Calculated properties

formula; theory; remark; log10 k∞ (s⁻¹), upper bound, 200 °C; log10 k∞ (s⁻¹), upper bound, 300 °C; log10 k∞ (s⁻¹), upper bound, 400 °C
gas-phase reaction GeH2(C2H4) → GeH2 + C2H4; a collision-limit estimate on ωB97M-V//PBE0-D3(BJ); not checked against measurements; 10.0; 11.2; 12.0